First-principles data

- V_O–2F complex near the a-SiO2/a-InGaZnO4 interface in model 2, 0.5 Å into the amorphous InGaZnO4 from interface 1: HSE06 (remark: one site in one model; includes a wider rearrangement of the stack; a lower structure may be missing; not checked against measurements) passivation reaction energy (negative if exothermic) exchanging atoms with F2 molecules (Fermi level at mid-gap of amorphous InGaZnO4) -5.97 eV, passivation reaction energy (negative if exothermic) from 2 HF, releasing H2 (Fermi level at mid-gap of amorphous InGaZnO4) -0.16 eV
- defect complex of an oxygen vacancy and an added fluorine atom near the a-HfO2/a-InGaZnO4 heterointerface, 0.0 Å into the amorphous HfO2 from interface 1: r2SCAN (remark: one site in one model; includes a wider rearrangement of the stack; a lower structure may be missing; not checked against measurements) passivation reaction energy (negative if exothermic) exchanging atoms with F2 molecules (Fermi level at mid-gap of amorphous InGaZnO4) -2.89 eV, passivation reaction energy (negative if exothermic) from HF, releasing 1/2 H2 (Fermi level at mid-gap of amorphous InGaZnO4) -0.07 eV
- Si dangling bond (backed by three C) with added F near the interface of nitrided SiO2 on the polar faces of 4H-SiC, 0.7 Å into the 4H-SiC from interface 1, the Si face, (0001), of 4H-SiC against nitrided SiO2: HISS (remark: one site in one model; the site was built around H, so may be tight; a lower structure may be missing; not checked against measurements) passivation reaction energy (negative if exothermic) exchanging atoms with F2 molecules (Fermi level at mid-gap of 4H-SiC) -5.89 eV, passivation reaction energy (negative if exothermic) from HF, releasing 1/2 H2 (Fermi level at mid-gap of 4H-SiC) -2.85 eV
- defect complex of an oxygen vacancy and an added fluorine atom near the a-HfO2/a-InGa3Zn2O8 heterointerface, 1.0 Å into the amorphous HfO2 from interface 1: HSE06 (remark: one site in one model; includes a wider rearrangement of the stack; a lower structure may be missing; not checked against measurements) passivation reaction energy (negative if exothermic) exchanging atoms with F2 molecules (Fermi level at mid-gap of amorphous InGa3Zn2O8) -2.42 eV, passivation reaction energy (negative if exothermic) from HF, releasing 1/2 H2 (Fermi level at mid-gap of amorphous InGa3Zn2O8) 0.49 eV